DFT results

Q: What does r2SCAN+rVV10 give for In2Co3P4 [Pm]?
A: The E_form is -0.4 eV atom⁻¹.

Task: estimate the DFT-r2SCAN result for RuAlO3 [R32].
Answer: E_form -2.1 eV atom⁻¹